Simulation summary

r2SCAN+rVV10 predicts that the (211) surface of Ba4Bi3 (I-43d) (ending in Ba over Ba and Bi and, on the other side, ending in Ba over Bi) has a surface energy γ̄ (mean of top and bottom surfaces) of 0.60 J/m^2 and an isotropic part of the mean tensile surface stress of 0.2 N/m.